{"formula": "scandium antimonide (ScSb)", "sg": "No. 194", "xc": "PET-OMat-S (machine-learned potential)", "C44 [GPa]": 56.03, "ν (Hill average)": 0.274, "longitudinal acoustic velocity (polycrystalline average) [km/s]": 4.546, "vt (polycrystal) [km/s]": 2.537, "ΘD (elastic) [K]": 283.1}
{"formula": "Co2NiPt2", "sg": "No. 160", "case": "keeping the Co2NiAl2 lattice", "xc": "r2SCAN", "C44 [GPa]": 58.12, "maximum spin magnetic moment on a single atom [μB]": 2.152}
{"formula": "CoGe2Ta", "sg": "No. 129", "case": "keeping the HfCoGe2 lattice", "xc": "SevenNet-0 (machine-learned potential)", "C44 [GPa]": 60.05, "ν (Hill average)": 0.363, "longitudinal acoustic velocity (polycrystalline average) [km/s]": 4.455, "vt (polycrystal) [km/s]": 2.068, "ΘD (elastic) [K]": 277.0}
{"formula": "Co4IrZr", "sg": "No. 216", "xc": "PBEsol", "C44 [GPa]": 99.41, "maximum spin magnetic moment on a single atom [μB]": 1.449, "spin-orbit-induced magnetic anisotropy energy (positive for an easy axis) [meV atom⁻¹]": 0.000, "magnetocrystalline anisotropy constant K (K > 0 for an easy axis) [MJ/m³]": 0.000, "orbital moment of the most magnetic element [μB]": 0.057, "ν (Hill average)": 0.323}
{"formula": "CuGa2PS2", "sg": "No. 119", "xc": "MACE-MPA-0 (machine-learned potential)", "C44 [GPa]": 41.22, "ν (Hill average)": 0.311, "longitudinal acoustic velocity (polycrystalline average) [km/s]": 5.231, "vt (polycrystal) [km/s]": 2.741, "ΘD (elastic) [K]": 337.1}
{"formula": "Cd2MgSSe2", "sg": "No. 164", "xc": "PET-MAD-S 1.6 (machine-learned potential)", "C44 [GPa]": 34.88, "ν (Hill average)": 0.279, "longitudinal acoustic velocity (polycrystalline average) [km/s]": 4.524, "vt (polycrystal) [km/s]": 2.503, "ΘD (elastic) [K]": 300.0}
{"formula": "Co3Pd5", "sg": "No. 123", "xc": "MEAM (force field)", "C44 [GPa]": 125.1, "ν (Hill average)": 0.321, "longitudinal acoustic velocity (polycrystalline average) [km/s]": 6.032, "vt (polycrystal) [km/s]": 3.099, "ΘD (elastic) [K]": 435.3}
{"formula": "Ca5Pt2Sn", "sg": "No. 140", "xc": "SevenNet-l3i5 (machine-learned potential)", "C44 [GPa]": 20.17, "ν (Hill average)": 0.323, "longitudinal acoustic velocity (polycrystalline average) [km/s]": 3.421, "vt (polycrystal) [km/s]": 1.748, "ΘD (elastic) [K]": 192.4}